CdSnSb₂ (112̄0) in No. 156, 6.9-Å-thick slab
functional: PBEsol
DOS within ~0.2 eV of EF: 0.672 states/eV per atom

Hg3SSeTe in P3m1, (11-20) surface, 6.7 Å film
functional: PBE
surface formation energy: 0.12 J/m²